Calculations on the aqueous reaction ZrF₃-NHZr(OH)₃ + F⁻ (Zr–N cleavage, cluster model of an oxidized Zr nitride surface) (with 3 extra explicit water molecules and 1 M etchant, route where the new group first attaches to the metal) with LC-ωPBE-D3(BJ)/SMD//B3LYP-D4 (remark: this method missed its lab check; the metal has fewer neighbors than in many solids, so may react far more easily than its film; the metal may hold too few waters; ωB97M-V's barriers on metals are below measured ones; forms with a further bridge, which can be much lower, were left out) yield a Gibbs free energy barrier at 25 °C (largest rise from the reactants or any preceding minimum) of 88.3 kJ/mol and a lg(k/s⁻¹) per bond from Eyring theory at 25 °C and c(etchant) = 1 mol/L of -2.7. Calculations on the reaction MoF6(g) + 7 SiH2I2(g) → MoSi2(s) + 3/2 SiF4(g) + 7/2 SiI4(g) + 7 H2(g) with ωB97M(2) with measured sublimation enthalpies and rev-vdW-DF2's formation energy of the solid (remark: the same calculation in ωB97M-V missed its lab check) yield an enthalpy change of the reaction at 298 K of -9.94 eV. Calculations on the reaction SiH2Cl2(g) → SiHCl2* + H* (dissociative adsorption) at the two atoms of one dimer (bare Si and bare Si) on clean Si(001)-(2×1) modelled with a four-dimer supercell (in-plane supercell area 1.18 nm²) with transition-state theory on HSE06-D3(BJ)//r²SCAN+rVV10 (remark: r2SCAN+rVV10 missed its lab check on barriers; a barrierless path may exist) yield a log k (base 10, s⁻¹) referenced to the adsorbed state, T = 800 °C of 10.9 and a log k (base 10, s⁻¹) referenced to the adsorbed state, T = 1000 °C of 11.2. With PBEsol ΔSCF on r²SCAN+rVV10 geometries, we obtain for a Cl atom (bonded to 2 Zn of the surface) of reacted HCl (split into Cl (on Zn) and H (on O)) on bare amorphous InGaZnO₄ substrate (0.86 nm⁻² coverage) (remark: not checked against measurements; one small patch, and a learned potential made the glass; other products may be lower) a Cl 2p3/2 XPS chemical shift referenced to the Cl atom bonded to H in the free HCl molecule of -2.85 eV. With GGA-PBEsol, we obtain for Pca2₁ ZrO₂ with 6.25% Sc on cation sites, compensated by vacancies on 1.56% of O sites (on a (111) polar-phase template at -1% epitaxial strain, in its own energetically favored orientation, one Zr₃₀Sc₂O₆₃ quasirandom configuration) (remark: not checked against measurements) a pseudocubic lattice parameter, shortest axis of 5.035 angstrom, a length of the middle pseudocubic axis of 5.066 angstrom and a max(apc, bpc, cpc) of 5.221 angstrom. Calculations on the gas-phase reaction Ga(GeH3)Cl2 → GaCl2 + GeH3 with ωB97M(2)//PBE0-D3(BJ) (remark: not checked against measurements) yield a bond dissociation enthalpy (BDE) at 298 K of 280.0 kJ/mol. Calculations on the reaction Ta(N(CH3)2)5* → Ta(CH3NCH2)(N(CH3)2)4* + H* on Si-terminated TaSi2(10-12) with optB88-vdW//rev-vdW-DF2 (remark: this method puts whole depositions too far uphill) yield a ΔrE for separately adsorbed species of -0.30 eV. Calculations on LuRu in No. 221 with GGA-PBEsol (remark: not checked against measurements) yield an electron-phonon coupling strength λ of 0.435, a transport lambda from the Eliashberg transport spectral function, 2∫α²_trF(ω)/ω dω of 0.438 and an ω_log of 13.5 meV.